When Rb7NbAs4 in Pmn21 is calculated with r²SCAN+rVV10, the ρ is 3.87 g cm⁻³, the signed distance to the hull of all other phases (positive above) is -28 meV atom⁻¹ and the cohesive energy E_c is 2.67 eV per atom.
When trigonal Sr3Ni2H9 in P-3m1, trigonal is calculated with r²SCAN, the ρ is 4.27 g cm⁻³, the signed distance to the hull of all other phases (positive above) is 9 meV atom⁻¹, the cohesive energy E_c is 3.06 eV per atom and the density of states at the Fermi energy is 0.09 per eV per atom.
We ran r²SCAN on HfZr5N4 in C2/m and found that its ρ is 7.93 g cm⁻³, its signed distance to the hull of all other phases (positive above) is 52 meV atom⁻¹, its cohesive energy E_c is 6.96 eV per atom and its density of states at the Fermi energy is 0.48 per eV per atom.
When weberite-type Na2Te2O7 is calculated with r²SCAN, the ρ is 5.045 g cm⁻³, the signed distance to the hull of all other phases (positive above) is -53 meV atom⁻¹ and the cohesive energy E_c is 3.80 eV per atom.
We ran r²SCAN on tetragonal Fe3Co4Ga in P4/mmm, tetragonal and found that its ρ is 8.56 g cm⁻³, its signed distance to the hull of all other phases (positive above) is 0 meV atom⁻¹, its cohesive energy E_c is 4.71 eV per atom and its density of states at the Fermi energy is 0.17 per eV per atom.
When rhombohedral Ge3Te4 in R-3m, rhombohedral is calculated with r²SCAN+D4, the ρ is 6.30 g cm⁻³, the signed distance to the hull of all other phases (positive above) is 35 meV atom⁻¹ and the density of states at the Fermi energy is 0.62 per eV per atom.
When MnCr2O8 in P-3 is calculated with r²SCAN+rVV10, the ρ is 3.37 g cm⁻³, the signed distance to the hull of all other phases (positive above) is 46 meV atom⁻¹ and the cohesive energy E_c is 4.83 eV per atom.
When kesterite Cu2BeSnSe4 is calculated with r²SCAN, the ρ is 5.49 g cm⁻³ and the signed distance to the hull of all other phases (positive above) is 19 meV atom⁻¹.